compound  symmetry  case  functional  remark  result
the gas-phase ion-pair formation e⁻ + Mo(OMe) → Mo⁺ + OCH3⁻ + e⁻  -  -  CCSD(T)//ωB97X-D3(BJ)  not checked against measurements  minimum energy thermochemically required for the reaction at 0 K 8.61 eV
uncovered (111) face of aluminum  -  C atom (bonded to 2 C and O) of intact adsorbed acetylacetone (enol), surface coverage 0.91 nm⁻²  RPBE ΔSCF on r²SCAN+rVV10 geometries  not checked against measurements  core-level C 1s binding-energy shift (relative to C bonded to O and 2 C in gaseous Hacac, 1.25, 1.43 and 1.50 Å from its heavy neighbours, after adding the adsorbate-free surface's work function) -3.06 eV
a-WO$_{3}$ surface (4.1 OH nm⁻²) representing the native oxide of tungsten  -  reaction O-H* + HfCpCl3 → O-HfCl3* + CpH (HfCpCl3 = trichloro(cyclopentadienyl)hafnium), 10 Pa gas pressure, 1.46 nm² cell  transition-state theory on optB88-vdW//r²SCAN+rVV10  r2SCAN+rVV10 missed its lab check on sticking probabilities; one patch of a glass that a learned potential made; with estimated vibrations  log10 of the net rate per site in s⁻¹ at 150 °C, ignoring competing reactions 2.3; log10 of the net rate per site in s⁻¹ at 250 °C, ignoring competing reactions 1.7; log10 of the net rate per site in s⁻¹ at 350 °C, ignoring competing reactions 1.0; log10 of the net rate per site in s⁻¹ at 450 °C, ignoring competing reactions 0.6
solid-state Mn(CO)₅I  -  molecular crystal, space group Cmcm, 2 formula units per primitive cell  rev-vdW-DF2  -  mean Mn–I bond distance 2.717 Å; mean Mn–C bond distance 1.844 Å; shortest nonbonded O...O distance between molecules 2.96 Å; smallest intermolecular O–C separation 3.24 Å; smallest intermolecular I–C separation 3.84 Å; smallest intermolecular Mn–O separation 4.35 Å
an O vacancy near the interface of HfO2/SiO2 on Si0.75Ge0.25(001) strained to Si  -  0.7 Å into the amorphous SiO2 from interface 1, the upper (001) face of Si0.75Ge0.25 against SiO2, total charge 0, reaction: Si-Si + H2 → Si-H + H-Si  r²SCAN + transition-state theory with a kT/h prefactor  one path at one site in one model; not checked against measurements  common logarithm of the zero-point-corrected back-reaction rate in s⁻¹ at 125 °C -15.1; common logarithm of the zero-point-corrected back-reaction rate in s⁻¹ at 400 °C -3.4
polar dissociation of an isolated MoF$_{5}$ molecule to MoF$_{4}$⁺ and F⁻ by electron impact  -  -  PBE0-D3(BJ)//ωB97X-D3(BJ)  not checked against measurements  minimum energy thermochemically required for the reaction at 0 K 10.19 eV
In-Ga-O in the amorphous phase (In:Ga at. ratio 1:1)  -  O atom (bonded to 1 In and 2 Ga at 1.86 to 2.13 Å), defect-free, melt-quenched sample 3  LAK on r²SCAN geometries  such values missed their lab check; a learned potential made the glass  oxygen-17 quadrupolar coupling C_Q 4.98 MHz
wurtzite GaN  P63mc  Li on Ga's site, charge -2, no free-carrier scattering, 1e20 defects/cm³  PBEsol (partly with r²SCAN force constants) + T-matrix and Boltzmann transport  the same calculation in r2SCAN missed its lab check on dopants that give free carriers  mean phonon-defect scattering rate at 1 THz (mass perturbation only) 0.037 ns⁻¹; mean phonon-defect scattering rate at 1.5 THz (mass perturbation only) 0.18 ns⁻¹; mean phonon-defect scattering rate at 2 THz (mass perturbation only) 0.54 ns⁻¹; mean phonon-defect scattering rate at 3 THz (mass perturbation only) 2.5 ns⁻¹; mean phonon-defect scattering rate at 4 THz (mass perturbation only) 7.9 ns⁻¹; mean phonon-defect scattering rate at 6 THz (mass perturbation only) 47 ns⁻¹
acetylacetone (enol) adsorbed on amorphous SiO2 with 4.1 F per nm²  -  undissociated, 0.69 molecules/nm²  RPBE-D3//r²SCAN+rVV10  not checked against measurements; one small patch, and a learned potential made the glass; the surface is metastable, as it has a lower form  E$_{slab}$+ads − E$_{slab}$ − E$_{ads}$,free -0.66 eV
NH3 adsorbed on bare Cu2O(111)  -  coverage 0.81 per nm², intact  RPBE-D3//r²SCAN+rVV10  -  E$_{slab}$+ads − E$_{slab}$ − E$_{ads}$,free -1.57 eV
Pbcn Hf$_{0.5}$Zr$_{0.5}$O$_{2}$  -  epitaxially strained to the (001) plane of the polar phase at -1% biaxial strain, in its own lowest-energy orientation, single Hf$_{16}$Zr$_{16}$O$_{64}$ SQS  r²SCAN+rVV10  not checked against measurements  total energy relative to the ferroelectric orthorhombic (Pca2_1) film 79.3 meV per formula unit
AlCu  C2/m, monoclinic  random substitution of aluminum by copper, 6.0 defects per 100 lattice sites, i.e. 12% of the Al sublattice  DFT-PBEsol  -  shortest Al–Al distance 2.75 Å; shortest Al–Cu distance 2.33 Å; shortest Cu–Cu distance 2.37 Å
bare C54-phase TiSi$_{2}$(001)  -  reaction Si(nPr)(OMe)3 → Si(nPr)(OMe)2* + OMe* (Si(nPr)(OMe)3 = trimethoxy(propyl)silane), A = 1.57 nm² per cell  rev-vdW-DF2//r²SCAN+rVV10  not checked against measurements; other bonds change too; the slab has a lower form  ΔE$_{rxn}$ (separated reactants → adsorbed products) -2.15 eV
gas-phase dissociative ionization e⁻ + SnMe3(dmp) → SnMe2(dmp)⁺ + CH3 + 2 e⁻  -  dmp: 3-dimethylaminopropyl  r²SCAN-D4//ωB97X-D3(BJ)  not checked against measurements  minimum energy thermochemically required for the reaction at 0 K 7.16 eV
Nb(110) with a terrace Cl coverage of 3.3 nm⁻²  -  etch step *NbOCl2 + *Cl → NbOCl3(g) (the Nb is an adatom, and takes Cl from the terrace), surface area of 1.23 nm² per cell  r²SCAN+rVV10  the saddle may be that of another motion  q$_{Bader}$(Cl, reacting atom) at the TS -0.71 e
In-Ga-Zn oxide (amorphous, 1:1:2 metal atomic ratio)  -  Zn atom (neighbours O at 1.93, 1.94, 1.97 and 2.33 Å; nearest metal Zn at 2.59 Å; 2.06 Å from the defect) at an O vacancy (charge +1; the missing O was bonded to 1 Ga and 3 Zn; nearest metals Ga at 1.8 Å, Zn at 2.1 Å, Zn at 2.2 Å, Zn at 2.2 Å and In at 2.9 Å)  DFT-r2SCAN  a learned potential made the glass; it may ionize in a larger cell; this form is never the stable one in HSE06  s-orbital spin population in the atom's PAW sphere 0.010 electrons; p contribution to the atom's net spin in its projector augmented-wave (PAW) sphere 0.010 electrons; l = 2 spin population in the atom's PAW augmentation sphere 0.007 electrons
diamond cubic silicon  -  S on a lattice site neighboring Cl at an interstitial site (S$_{Si}$–Cl$_{i}$), charge 0, spin 1/2, about Cs symmetry, nucleus: Si with 1 Cl at 2.09 Å and 3 Si at 2.32 to 2.34 Å, 4.77 Å from the atom with the most spin  PBEsol on HSE06 geometries  the isotropic part lacks core polarization  ²⁹Si isotropic hf coupling (A$_{xx}$ + A$_{yy}$ + A$_{zz}$)/3 -8.93 MHz; anisotropic part b of the silicon-29 hyperfine interaction (where A∥ = a + 2b) -5.82 MHz
bare Mo(110)  -  reaction Ru(EtCp)(NC4H4) → Ru(EtCp)* + NC4H4* (Ru(EtCp)(NC4H4) = (ethylcyclopentadienyl)(pyrrolyl)ruthenium), 1.12 nm² cell  optB88-vdW//r²SCAN+rVV10  r2SCAN+rVV10 missed its lab check on barriers; a higher saddle may lie on the way; the adsorbed molecule has a nearly broken bond  ΔE‡ (from the adsorbed state) 0.23 eV
a single Cu adatom on Cu(111)  -  -  r²SCAN+rVV10  this method missed its lab check on barriers  adatom migration barrier for hopping in the most favourable direction 0.058 eV
wet-etch step in which aqueous OH⁻ breaks the Ge-O bond of the SiGe oxide model Ge(OH)$_{3}$-OSiH$_{3}$  -  3 additional explicit water molecules, 1 M etchant, associative mechanism  ωB97M-V/SMD//B3LYP-D4  this method missed its lab check; the change with temperature is unreliable  Gibbs free energy barrier at 80 °C (largest rise from the reactants or any preceding minimum) 33.0 kJ/mol; common logarithm of the transition-state theory (TST) rate per bond per second in 1 molar etchant at 80 °C 8.0
the gas-phase reaction CH3CH2OH + Si(OH)(OSiH3)3 → H2O + Si(OSiH3)3(OCH2CH3)  -  second reactant: a molecular model of a lone silanol; surface modeled: silica  ωB97X-D3(BJ)  -  r(H–O) of the reacting bond in the first reactant 0.96 Å; MBO of the reacting H–O bond in reactant 1 0.98; second reactant's reacting Si–O bond length 1.63 Å; BO_Mayer(Si–O) of the reacting bond in reactant 2 1.34; reaction-site Si charge in the second reactant from Hirshfeld population analysis 0.61 e
O absorbed interstitially just under the (100) surface of Rh  -  O coverage 10.4 atoms/nm² (6 per cell), most weakly bound atom at its most stable subsurface site within 2.15 Å of the surface, the rest staying adsorbed  r²SCAN+rVV10 on rescaled rev-vdW-DF2 geometries  the same calculation in rev-vdW-DF2 missed its lab check on pure metals; the layer reconstructs the surface, and other reconstructions may be lower  energy relative to adsorbed O 0.76 eV
the reaction CH3CH2CH2* → CH3CHCH2* + H* on Al/Sc-terminated Al3Sc(111)  -  -  optB88-vdW//rev-vdW-DF2  the same calculation in rev-vdW-DF2 missed its lab check  forward barrier E$_{a}$,fwd, referenced to the adsorbed reactant 0.74 eV
gaseous Al(NH2)3  -  name: triamidoaluminium  ωB97X-D3(BJ)  -  net atomic charge of aluminum in the Hirshfeld scheme 0.60 e; Hirshfeld q(NH2) per ligand -0.20 e
[SnF$_{5}$(OH)]²⁻(aq)  -  singlet state, octahedral geometry  B3LYP-D4/C-PCM with 12 explicit outer waters  -  average tin–fluorine bond length 2.023 Å; average Sn–O distance to the hydroxo ligands 2.002 Å; total number of HBs donated to the outer solvating waters 1; number of hydrogen bonds accepted from outer-sphere water molecules 7
WF$_{6}$ + HI → WF$_{5}$I + HF (gas-phase protonolysis)  -  -  transition-state theory with Eckart tunneling on CCSD(T)//ωB97X-D3(BJ)  the same calculation in ωB97M-V missed its lab check on rates; part of the path wasn't followed, so the barrier may be higher; its basis overbinds saddles with such heavy atoms, so the barrier is probably too low  base-10 logarithm of the limiting high-pressure rate constant k$_{∞}$ in cm³ molecule⁻¹ s⁻¹ at 100 °C -30.4; base-10 logarithm of the limiting high-pressure rate constant k$_{∞}$ in cm³ molecule⁻¹ s⁻¹ at 200 °C -26.6; base-10 logarithm of the limiting high-pressure rate constant k$_{∞}$ in cm³ molecule⁻¹ s⁻¹ at 300 °C -24.2; base-10 logarithm of the limiting high-pressure rate constant k$_{∞}$ in cm³ molecule⁻¹ s⁻¹ at 400 °C -22.4
the gas-phase dissociation CoCp(C2H4)2⁻ → CoCp(C2H4)⁻ + C2H4  -  -  ωB97M-V//ωB97X-D3(BJ)  not checked against measurements; the double hybrid and the other functionals disagree; spin-contaminated  0 K dissociation energy 0.36 eV
aluminum substituted on the Cu sublattice at the symmetric (101)[010] tilt grain boundary in θ-CuAl$_{2}$  -  4.34 solutes per nm² of boundary  r²SCAN + Landauer transport  this method missed its lab check on pure metals' clean boundaries; a lower structure of the clean boundary exists; the solute hardly binds there; the solute's site lies off the boundary plane; the solute changed the boundary's structure; may not be converged  impurity-induced excess boundary resistance (resistance × area) 0.182 fΩ m²; specific resistance (resistance × area) 0.850 fΩ m²; electron reflection coefficient R (mean) 45.4 %; area-normalised Landauer conductance, G/A 0.5335 ×10¹⁵ S/m²
adsorbed manganese cluster of 4 atoms on clean monoclinic HfO$_{2}$($\bar{1}$11)  -  non-reacted adsorption configuration  rev-vdW-DF2  the same calculation in r2SCAN+rVV10 missed its lab check; its magnetic state differs between methods  energy of the heaped or upright form less the flat-lying form -0.12 eV
C_Se point defect in suspended monolayer 1T-ZrSe$_{2}$  -  -  DFT-HSE06  depends on the cell's size; not checked against measurements  formation energy when neutral (from graphite and solid Se) 4.58 eV
Sn single atom on pristine GaSe monolayer, free-standing  -  transition-state structure for through-plane migration across the sheet  r²SCAN+rVV10  -  vertical distance from the sheet midplane 0.00 Å; net atomic charge of Sn from Bader analysis 0.41 e; Hirshfeld moment on Sn 0.00 μB; total magnetisation 0 μB; shortest Sn-Se distance 2.68 Å; shortest Sn-Ga distance 2.75 Å
clean (0001) facet of Ru  -  reaction Hf(NEtMe)4 → Hf(NEtMe)3* + NEtMe* (Hf(NEtMe)4 = tetrakis(ethylmethylamido)hafnium) at a full inhibitor layer of butanal (bound by butanal → C4H7O* + ½ H2; 3.8 per nm²), less one molecule per cell,, 10 Pa gas pressure, 1.57 nm² cell  transition-state theory on r²SCAN+rVV10  not checked against measurements; the product can fall back, so it assumes a further step that takes 1 s; with estimated vibrations  log10 of the net rate per site in s⁻¹ at 150 °C, ignoring competing reactions -8.5; log10 of the net rate per site in s⁻¹ at 250 °C, ignoring competing reactions -8.3; log10 of the net rate per site in s⁻¹ at 350 °C, ignoring competing reactions -8.9